First-principles data

| Formula | Space group | Case | Method | Volume per atom [Å³/atom] |
|---|---|---|---|---|
| Zr3S2Se2Te2 | P-3m1, no. 164 | +1% biaxial strain in the (0001) plane | rev-vdW-DF2 | 26.3 |